Calculated properties

## AcGeN (P2$_1$/c)
r²SCAN+rVV10 results
atomic volume: 21.5 Å3/atom

## GeSeS (Pm)
r²SCAN+D4 results
atomic volume: 24.7 Å3/atom